Calculated properties

Task: estimate the r²SCAN+rVV10 result for H-adatom-decorated Hf_Mo in isolated 1L 2H-MoS$_2$ (remark: the same atoms are lower as another defect; not checked against measurements).
Answer: binding energy (neutral pair from neutral constituents, positive means attraction) 1.41 eV

Task: estimate the rev-vdW-DF2 result for the V_W–H_ad complex (V = vanadium) in free-standing ML 2H-WS$_2$ (remark: the same atoms are lower as another defect; not checked against measurements).
Answer: binding energy (neutral pair from neutral constituents, positive means attraction) 1.62 eV

Q: What does r²SCAN+rVV10 give for iron atom replacing tungsten next to a missing selenium atom in a free-standing 2H-WSe$_2$ monolayer (remark: not checked against measurements)?
A: The binding energy (neutral pair from neutral constituents, positive means attraction) is 1.05 eV.